When the coherent twin boundary with (111) as the twin plane in cadmium(II) selenide in F-43m, cubic (a rotation twin) is calculated with HSE06 on r2SCAN geometries, the electron potential-energy step across the fault, towards the cation face is 0.028 eV.